First-principles data

We ran HSE on a substitutional platinum impurity at the zinc site (Pt(Zn)) in ZnO (total magnetization (μB): 2 for q = +2, 1 for q = +1) (remark: the spin is unsure) and found that its transition level above valence band (+2/+1) is 0.73 eV and its transition level below conduction band (+2/+1) is 1.82 eV.
We ran HISS on a Si vacancy near the interface of nitrided SiO2 on Si0.75Ge0.25(110) strained to Si (2.7 Å into the Si0.75Ge0.25 from interface 1, at a site bonded to 2 Ge + 2 Si) (remark: one site in one model; one charge is only metastable; a nearby site is lower; a lower state of another sort isn't counted; includes a wider rearrangement of the stack; its rebonding leaves an atom further out short of a bond; not converged with the cell's size; the same calculation in HSE06 missed its lab check) and found that its transition level above valence band of Si0.75Ge0.25 (+2/+1) is -0.21 eV.
When an O atom (bonded to 3 In and 1 Zn at 2.05 to 2.32 Å) in amorphous In-Ga-Zn oxide (In:Ga:Zn = 4:1:1) (defect-free, quenched sample 7) is calculated with r²SCAN (remark: such values missed their lab check; a learned potential made the glass), the quadrupole coupling C_Q of ¹⁷O is -1.56 MHz and the field-gradient asymmetry η is 0.67.
When (Pb + Ta)-doped rutile TiO2 (16-f.u. cell, Ti sites substituted with 1 Pb and 2 Ta) (configuration: lowest energy found, geometry: stress-free, space group: P1, axes: ideal rutile with a ≤ b, single domain, 0 K, fixed strain) is calculated with GGA-PBEsol (remark: the same calculation in r2SCAN+rVV10 missed its lab check; the rutile cell can't hold a distortion that may lower it; the cell is polar, so this may be a frozen ferroelectric's response; the gap is narrow, which makes responses unsure; undoped rutile TiO2 comes out much too soft), the lowest principal static permittivity is 60.6, the middle principal static permittivity is 253 and the highest principal static permittivity is 392.
When a cadmium–zinc defect pair (Cd(Ga)–Zn(Ga)) in GaP (charge -1, spin 1/2, about Cs symmetry, nucleus: P with 4 Ga at 2.35 to 2.37 Å, 3.73 Å from the atom with the most spin, mean of 2 alike) is calculated with HSE, the net spin on the atom (in its Voronoi cell) is 0.027 electrons, the net s spin on the atom (in its PAW sphere) is 0.001 electrons and the net p spin on the atom (in its PAW sphere) is 0.018 electrons.
When the reaction Ru(hfac)2(CO)2* → Ru(CF3C(O)CC(CF3)O)(hfac)(CO)2* + H* on Ru(0001) precovered with 15.7 Zn per nm² (1.59 nm² cell, hfac: hexafluoroacetylacetonate) is calculated with RPBE//rev-vdW-DF2 (remark: the barrier may be too high, as the path starts above the reactants' lowest state), the energy of the transition state relative to the gas-phase reactant is 4.83 eV.
We ran r²SCAN on a magnesium–nitrogen defect pair (Mg(B)–N(B)) in hexagonal BN (at the experimental lattice parameters, charge state -1) (remark: such values missed their lab check) and found that its initial-state N 1s binding-energy shift from the perfect crystal (one atom 1.0 Å from the defect's centre) is -1.84 eV, its initial-state N 1s binding-energy shift from the perfect crystal (one atom 1.8 Å from the defect's centre, the lower in value of 2 sorts there) is -3.17 eV, its initial-state N 1s binding-energy shift from the perfect crystal (one atom 1.8 Å from the defect's centre, the higher in value of 2 sorts there) is 2.34 eV, its initial-state N 1s binding-energy shift from the perfect crystal (one atom 2.1 Å from the defect's centre) is 0.16 eV, its initial-state N 1s binding-energy shift from the perfect crystal (one atom 2.5 Å from the defect's centre) is -3.12 eV and its initial-state N 1s binding-energy shift from the perfect crystal (one atom 3.0 Å from the defect's centre) is 0.14 eV.
When the reaction [Cd(H2O)7]²⁺ + Br⁻ ⇌ [CdBr(H2O)5]⁺ + 2 H2O in aqueous solution is calculated with PBE0-D3(BJ)/SMD//B3LYP-D4 with no outer waters (remark: the same calculation in ωB97M-V/SMD missed its lab check; the method's mean absolute error on like measurements is 10.0 log units), the log10 of the binding constant at 25 °C is 12.0.